Simulation summary

formula; symmetry; system; functional; remark; result
OH-functionalized Si(111) surface with one group bonded to each top-layer Si; -; "band of the rock of CH3 bonded to Si (the 3rd highest in wavenumber of 3 such; one mode per cell) at the reacting site after the step O-H* + SiMe3(NMe2) → O-SiMe3* + HNMe2, 1.2 nm² surface cell"; rev-vdW-DF2; "an idealized termination; the product may have lower forms"; harmonic vibrational frequency 669 cm^-1
α-cristobalite SiO2(101) with a single-silanol density of 4.9 nm⁻²; -; "band of the O-H stretch of weakly hydrogen-bonded OH bonded to Si (the lower in wavenumber of 2 such; 2 modes per cell) at the reacting site before the step O-H* + SiMe3(NEt2) → O-SiMe2(NEt2)* + CH4, 1.6 nm² surface cell"; rev-vdW-DF2; such values missed their lab check in r2SCAN+rVV10; harmonic vibrational frequency (intensity-weighted average) 3539 cm^-1
amorphous InGaZnO4 with 6.9 OH per nm²; -; "band of the bend of OH bonded to Al and In (the higher in wavenumber of 2 such; one mode per cell) at the reacting site before the step O-AlCl2* + H2O → O-AlCl(OH)* + HCl (earlier: AlCl3 monomer binds at O-H and loses Cl as HCl), 1.2 nm² cell"; rev-vdW-DF2; "such values missed their lab check in r2SCAN+rVV10; one small patch, and a learned potential made the glass"; harmonic vibrational frequency 1168 cm^-1
diamond-cubic Ge; Fd-3m; C on Ge's site next to S on Ge's site, at the measured lattice, charge +1, C3v symmetry, local vibrational mode: the highest of 2, 2-fold degenerate; HSE06 hybrid DFT; -; ω_harm (64-site cell, 1 k-point) 645 cm^-1
hydrogen-covered (100) face of Si0.5Ge0.5 (2×1 phase, one H bound to each dimer atom); -; "band of the C-C stretch of CH3 bonded to C (mixed with the rock of CH3 bonded to C; the higher in wavenumber of 2 such; 3 modes per cell) at the reacting site after the step Si-H* + Hf(NEtMe)4 → Si-Hf(NEtMe)3* + HNEtMe, 1.2 nm² surface cell"; r2SCAN+rVV10; "one random arrangement of the alloy; the product may have lower forms"; harmonic vibrational frequency (intensity-weighted average) 1072 cm^-1
rhombohedral lanthanum aluminum oxide; -; Ca–H defect pair (Ca_{La}–H_{i}), charge 0, C1 symmetry, local vibrational mode: the 3rd highest of 3, a bend or wag of H across its bond to O; PBEsol at r2SCAN's lattice; -; harmonic frequency 1009 cm^-1
hydroxyl-terminated monoclinic HfO2(-111) with 2.3 terminal and 2.3 bridged OH per nm²; -; "band of the O-H stretch of hydrogen-bonded OH bonded to two Hf (the lower in wavenumber of 2 such; one mode per cell) at the reacting site after the step O-H* + SiCl4 → O-SiCl3* + HCl, 1.3 nm² surface cell"; rev-vdW-DF2; "such values missed their lab check in r2SCAN+rVV10; the product may have lower forms"; harmonic vibrational frequency 3064 cm^-1
Mo(110)-(2×1)-O with O in threefold hollows at half-monolayer coverage; -; "band of the skeletal bend at N bonded to two C and two Mo (mixed with the symmetric Mo-N stretch of N bonded to two C and two Mo; rock of CH3 bonded to N; the higher in wavenumber of 2 such; one mode per cell) at the reacting site after the step SiMe3(NMe2) → SiMe3* + NMe2*, 1.1 nm² surface cell"; r2SCAN+rVV10; "such values missed their lab check in r2SCAN+rVV10; the product may have lower forms"; "harmonic vibrational frequency 538 cm^-1; ω_harm (D in place of H) 461 cm^-1"
bare Ru(0001) surface; -; "band of the rock of CH3 bonded to N (the 2nd highest in wavenumber of 3 such; one mode per cell) at the reacting site before the step NMe2* → NMe* + CH3* (earlier: NMe2 is adsorbed alone), 1.0 nm² surface cell"; rev-vdW-DF2; such values missed their lab check in r2SCAN+rVV10; harmonic vibrational frequency 1080 cm^-1
zinc-blende gallium monoarsenide; F-43m, No. 216; Te–H defect pair (Te_{As}–H_{i}), charge 0, C3v symmetry, local vibrational mode: the 2nd highest of 2, a bend or wag of H across its bond to Ga, 2-fold degenerate; HSE06 at r2SCAN's lattice; -; ω_harm (64-site cell, 1 k-point) 766 cm^-1
CuAu-I ordered In0.5Ga0.5As; P-4m2, No. 115; Be–S defect pair (Be_{Ga}–S_{As}), In and Ga in alternate (001) planes (the real alloy is mostly random), charge 0, Cs symmetry, local vibrational mode: the 2nd highest of 3; PBEsol at r2SCAN's lattice; -; ω_harm (64-site cell, 1 k-point) 417 cm^-1
bare Al(111) surface; -; "band of the C-H stretch of CH3 bonded to N (mixed with the antisymmetric C-H stretch of CH3 bonded to N; the higher in wavenumber of 2 such; 2 modes per cell) at the reacting site after the step SiMe3(NMe2) → SiMe3* + NMe2*, 1.1 nm² surface cell"; r2SCAN+rVV10; "such values missed their lab check in r2SCAN+rVV10; the product may have lower forms"; "harmonic vibrational frequency (intensity-weighted average) 2963 cm^-1; Morse estimate of the anharmonic vibrational wave number 2828 cm^-1; ω_harm (D in place of H) 2186 cm^-1"
(0001) surface of β-Si3N4 bearing 6.0 NH2 and 6.0 NH per square nanometer; -; "band of the Si-N stretch of NH2 bonded to Si (mixed with the motion of the slab's own bonds; 7 modes per cell) at the reacting site before the step N-H* + MoCl5 → N-MoCl4* + HCl, 1.5 nm² surface cell"; GGA-PBEsol; such values missed their lab check in r2SCAN+rVV10; harmonic vibrational frequency (intensity-weighted average) 822 cm^-1
cubic yttrium(III) oxide; -; vacancy–H defect pair (V_{O}–H_{i}), charge +1, C1 symmetry, local vibrational mode: the 2nd highest of 3; RPBE at r2SCAN's lattice; the H fills the vacancy; harmonic frequency 858 cm^-1
bare Rh(111) surface; -; "band of the bend of CH bonded to two C and Rh (mixed with the C-C stretch of CH bonded to two C and Rh; the 4th highest in wavenumber of 6 such; one mode per cell) at the reacting site after the step RuCp2 → Ru(C5H5)* + C5H5*, 1.0 nm² surface cell"; GGA-PBEsol; "such values missed their lab check in r2SCAN+rVV10; the product may have lower forms"; harmonic vibrational frequency 937 cm^-1
AlN(10-10) fully covered with Al–OH and N–H groups (one adsorbate per top-layer Al or N); -; "band of the rock of CH3 bonded to N (the highest in wavenumber of 3 such; 3 modes per cell) at the reacting site after the step O-H* + Hf(NMe2)4 → O-Hf(NMe2)3* + HNMe2, 0.9 nm² surface cell"; rev-vdW-DF2; the product may have lower forms; harmonic vibrational frequency (intensity-weighted average) 1230 cm^-1
alpha-tin(II) oxide; -; K–H defect pair (K_{Sn}–H_{i}), charge 0, C1 but nearly Cs symmetry, local vibrational mode: the 2nd highest of 3, a bend or wag of H across its bond to O; PBEsol at r2SCAN's lattice; the structure may be metastable in r2SCAN; harmonic frequency 985 cm^-1
hydroxylated monoclinic ZrO2(-111), with 4.5 bridging OH per nm²; -; "band of the bend of OH bonded to Hf and Zr (mixed with the bend of OH bonded to Zr; the 3rd highest in wavenumber of 3 such; one mode per cell) at the reacting site after the step O-HfCl3* + H2O → O-HfCl2(OH)* + HCl (earlier: HfCl4 binds at O-H and loses Cl as HCl), 1.3 nm² cell"; rev-vdW-DF2; "such values missed their lab check in r2SCAN+rVV10; the product may have lower forms"; harmonic vibrational frequency 633 cm^-1
hydroxylated MgO(111), with 13.1 bridging OH per nm²; -; "band of the bend of OH bonded to three Mg (the 2nd highest in wavenumber of 4 such; one mode per cell) at the reacting site after the step O-H* + Hf(NMe2)4 → O-Hf(NMe2)3* + HNMe2, 0.9 nm² surface cell"; r2SCAN+rVV10; "such values missed their lab check in r2SCAN+rVV10; the product may have lower forms"; "harmonic vibrational frequency 852 cm^-1; ω_harm (D in place of H) 625 cm^-1"
pristine (0001) facet of alpha-Al2O3; -; "band of the Mo-O stretch of O bonded to two Al and Mo (mixed with the skeletal bend at Al bonded to six O; one mode per cell) at the reacting site after the step MoF6 → MoF5* + F*, 1.4 nm² surface cell"; r2SCAN+rVV10; "such values missed their lab check in r2SCAN+rVV10; the product may have lower forms"; harmonic vibrational frequency 804 cm^-1
4H-carborundum; -; P–O defect pair (P_{Si}–O_{i}), 4H polytype, charge -1, Cs symmetry, local vibrational mode: the 4th highest of 5, mostly of atoms other than the defect's O and P, in a phonon gap; r2SCAN meta-GGA; its lab check passed, but had no case like this; "harmonic frequency 657 cm^-1; ω_harm (one ¹²C → ¹³C, 1.88 Å from defect P) 645 cm^-1"
wurtzite GaN; P63mc; Ca on Ga's site next to Si on Ga's site, charge 0, C1 symmetry, local vibrational mode: the 8th highest of 9, in a phonon gap; r2SCAN meta-GGA; its lab check passed, but had no case like this; "harmonic frequency 399 cm^-1; wavenumber ν̃ in the harmonic approximation (Si-30 replacing Si-28 on the defect's Si site) 393 cm^-1"
zinc-blende aluminium arsenide; -; vacancy–H defect pair (V_{Al}–H_{i}), charge -2, C3v symmetry, local vibrational mode: the 2nd highest of 2, a bend or wag of H across its bond to As, 2-fold degenerate; RPBE at r2SCAN's lattice; -; ω_harm (64-site cell, 1 k-point) 516 cm^-1